First-principles data

Crystal  Case  Functional  Remark  Result
a-HfO2 slab with 6.7 surface OH per nm²  reaction O-H* + Ru(EtCp)2 → O-Ru(EtCp)* + EtCpH (Ru(EtCp)2 = bis(ethylcyclopentadienyl)ruthenium) at a full inhibitor layer of acetylacetone (enol) (bound by Hacac + OH* → C5H7O2* + H2O; 3.3 per nm²), 1.19 nm² surface unit cell  r2SCAN+rVV10  not checked against measurements; a surface atom is drawn up, over an unknown barrier; one patch of a glass that a learned potential made  reaction energy with the products still adsorbed, referenced to the separated reactants 3.21 eV; ΔEr for non-interacting reactants going to non-interacting products 4.10 eV
*Hf(NH)Br → *HfNBr + *H on the Hf/N-terminated HfN(100) facet  -  r2SCAN+rVV10//rev-vdW-DF2  this method puts whole depositions too far uphill; the program warned about an electronic state  ΔE of reaction with adsorbates at infinite separation 0.28 eV
the reaction MoO2Cl2* → MoO2Cl* + Cl* on Mo(110)  -  rev-vdW-DF2  this method puts whole depositions too far uphill  ΔE of reaction with adsorbates at infinite separation -0.38 eV
decomposition of adsorbed Ti(NH)F to adsorbed TiF and adsorbed NH on N/Ti-terminated TiN(100)  -  RPBE//rev-vdW-DF2  this method puts whole depositions too far uphill  ΔE of reaction with adsorbates at infinite separation 2.03 eV
reaction cyclo[C(CHC)CCHCHCH]* → cyclo[CCCHCHCH]* + CHC* on Al-terminated RuAl(100)  -  RPBE//rev-vdW-DF2  not checked against measurements  ΔE of reaction with adsorbates at infinite separation 0.11 eV
IrO(hfac)* dissociation to IrO* + hfac* on the (211) face of iridium  hfac: hexafluoroacetylacetonate  r2SCAN+rVV10//rev-vdW-DF2  this method puts whole depositions too far uphill  ΔE of reaction with adsorbates at infinite separation -0.74 eV
*CH3CH2CH2CH → *CH3CH2CH2C + *H on the Ni/Si-terminated NiSi(111) facet  -  RPBE//rev-vdW-DF2  not checked against measurements  ΔE of reaction with adsorbates at infinite separation 0.10 eV
dehydrated amorphous SiO2 with 1.4 free OH groups per nm² and strained, exposed Si atoms  reaction HfCp(NMe2)3 → Hf(C5H5)(NMe2)2* + NMe2* (opening one of the surface's Si-O bonds; HfCp(NMe2)3 = (cyclopentadienyl)tris(dimethylamido)hafnium), 1.45 nm² surface unit cell  rev-vdW-DF2//r2SCAN+rVV10  not checked against measurements; one patch of a glass that a learned potential made; the slab has a lower form  reaction energy with the products still adsorbed, referenced to the separated reactants -3.41 eV
bond scission in adsorbed NHNH to give 2 NH* on Ru(10-15)  -  r2SCAN+rVV10//rev-vdW-DF2  not checked against measurements  ΔE of reaction with adsorbates at infinite separation -1.49 eV
unpassivated, adsorbate-free Ge(001) surface, 2×1  reaction GeCl2(g) → GeCl2* (addition to dangling bonds; the Ge atom bridges the two sites) at neighbouring atoms of two dimers in one row (bare Ge and bare Ge), surface cell area 2.56 nm²  r2SCAN+rVV10  not checked against measurements  E(product) − E(separated reactants) -1.61 eV
the reaction Ir(Cp)* + H* → Ir* + CpH* on Si-terminated IrSi(011) (axes b < a < c)  -  rev-vdW-DF2  this method puts whole depositions too far uphill  ΔE of reaction with adsorbates at infinite separation 0.91 eV
the reaction Ti(CH3C(CH3)O)* → Ti* + CH3C(CH3)O* on Si-terminated C49-TiSi2(021) (axes a < c < b)  -  r2SCAN+rVV10//rev-vdW-DF2  this method puts whole depositions too far uphill; the surface itself rearranges  ΔE of reaction with adsorbates at infinite separation 0.75 eV
clean W(110)  reaction pyridine → C5H4N* + H* (by C-H scission), 1.13 nm² surface unit cell  r2SCAN+rVV10  not checked against measurements  reaction energy with the products still adsorbed, referenced to the separated reactants -3.61 eV
a-MoO3 with 4.1 OH/nm² (Mo native oxide model)  reaction [C4H9S]* + HfCl4 → Cl* + [C4H9S]HfCl3 at a full inhibitor layer of butanethiol (bound by BuSH + OH* → C4H9S* + H2O; 4.1 per nm²), less one molecule per cell,, 1.46 nm² surface unit cell  optB88-vdW//r2SCAN+rVV10  not checked against measurements; one patch of a glass that a learned potential made  ΔEr for non-interacting reactants going to non-interacting products 0.88 eV
β-ZrF4(-111)  ligand transfer F* + Sn(acac)2 → acac* + SnF(acac), which hands acac to a top Zr atom (originally bonded to 6 F), 1.80 nm² cell  r2SCAN+rVV10  not checked against measurements  energy change of reaction, separated reactants to products after desorption -0.63 eV; reaction energy to the adsorbed products, referenced to the separated reactants, excluding desorption -1.98 eV; energy change on desorption of the gaseous product 1.35 eV
the reaction CH3CH2C* → CH3CHC* + H* on Si-terminated hexagonal MoSi2(10-11)  -  rev-vdW-DF2  not checked against measurements  ΔE of reaction with adsorbates at infinite separation -0.18 eV
Cu2O(100) with 5.6 bridging OH/nm² (model of native copper oxide)  reaction OH* + Hacac → acac* + H2O (Hacac = acetylacetone (enol)), 1.43 nm² surface unit cell  rev-vdW-DF2//r2SCAN+rVV10  not checked against measurements  reaction energy with the products still adsorbed, referenced to the separated reactants -0.19 eV; ΔEr for non-interacting reactants going to non-interacting products -0.09 eV; gaseous product desorption energy 0.09 eV
surface reaction cyclo[CH(SiI)CHCHCHCH](ads) → Cp(ads) + SiI(ads) on Si-terminated PtSi(011) in the b < a < c setting  -  optB88-vdW//rev-vdW-DF2  not checked against measurements  ΔE of reaction with adsorbates at infinite separation 0.41 eV
reaction Ti(CH3NCH2)(N(CH3)2)Cl2* → Ti(N(CH3)2)Cl2* + CH3NCH2* on Al-terminated γ-TiAl(110)  -  optB88-vdW//rev-vdW-DF2  this method puts whole depositions too far uphill  ΔE of reaction with adsorbates at infinite separation 0.15 eV
Cl-terminated Si(100)-(2×1), one Cl per surface dimer atom  reaction Cl* + SiH3Me → H* + SiH2MeCl (SiH3Me = methylsilane), 1.18 nm² surface unit cell  rev-vdW-DF2//r2SCAN+rVV10  not checked against measurements  reaction energy with the products still adsorbed, referenced to the separated reactants -0.07 eV; ΔEr for non-interacting reactants going to non-interacting products -0.10 eV
reaction step Ta(NH3)I3(ad) → Ta(NH2)(HI)I2(ad) over ε-TaN(10-11) with nitrogen termination  -  optB88-vdW//rev-vdW-DF2  this method puts whole depositions too far uphill  ΔE of reaction with adsorbates at infinite separation 1.40 eV
the reaction Nb(cyclo[CCHCHCHCH])* → Nb* + cyclo[CCHCHCHCH]* on Si-terminated NbSi2(10-12)  -  r2SCAN+rVV10//rev-vdW-DF2  this method puts whole depositions too far uphill; the surface itself rearranges  ΔE of reaction with adsorbates at infinite separation 1.20 eV
dissociation of adsorbed MoOBr into MoBr* and O* on Si-terminated Mo3Si(110)  -  optB88-vdW//rev-vdW-DF2  this method puts whole depositions too far uphill  ΔE of reaction with adsorbates at infinite separation 0.31 eV
surface reaction CHNH2* → CHNH* + H* on the Si-terminated MnP-type RhSi(011) surface (axes b < a < c)  -  RPBE//rev-vdW-DF2  not checked against measurements  ΔE of reaction with adsorbates at infinite separation -0.03 eV